Computed values

When the copper cadmium gallium sulfide CuCdGaS3 in Cm (-3% isotropic strain within the (001) plane) is calculated with HLE16, the computed E_g^dir is 1.476 eV.
We ran DFT-HSE06 on Al2BGaN4 in I-42m (-3% isotropic strain within the (001) plane) and found that its computed E_g^dir is 4.587 eV.